{"compound": "C8H10N4NiO6S2", "space_group": "P-1, No. 2", "method": "r²SCAN+rVV10", "vibrational free energy (50 K) [meV/atom]": 185, "vibrational free energy (100 K) [meV/atom]": 184, "vibrational free energy (200 K) [meV/atom]": 179, "vibrational free energy (298 K) [meV/atom]": 169, "vibrational free energy (600 K) [meV/atom]": 118, "vibrational free energy (1000 K) [meV/atom]": 11}
{"compound": "Co5SbO8", "space_group": "C2/c", "method": "r²SCAN+U", "vibrational free energy (50 K) [meV/atom]": 65, "vibrational free energy (100 K) [meV/atom]": 64, "vibrational free energy (200 K) [meV/atom]": 56, "vibrational free energy (298 K) [meV/atom]": 40, "vibrational free energy (600 K) [meV/atom]": -44, "vibrational free energy (1000 K) [meV/atom]": -211}
{"compound": "LiCdSb", "space_group": "F-43m", "method": "r²SCAN+rVV10", "vibrational free energy (50 K) [meV/atom]": 27, "vibrational free energy (100 K) [meV/atom]": 21, "vibrational free energy (200 K) [meV/atom]": -3, "vibrational free energy (298 K) [meV/atom]": -37, "vibrational free energy (600 K) [meV/atom]": -187, "vibrational free energy (1000 K) [meV/atom]": -444}
{"compound": "zinc aluminate spinel", "method": "r²SCAN", "vibrational free energy (50 K) [meV/atom]": 84, "vibrational free energy (100 K) [meV/atom]": 84, "vibrational free energy (200 K) [meV/atom]": 79, "vibrational free energy (298 K) [meV/atom]": 69, "vibrational free energy (600 K) [meV/atom]": 5, "vibrational free energy (1000 K) [meV/atom]": -133}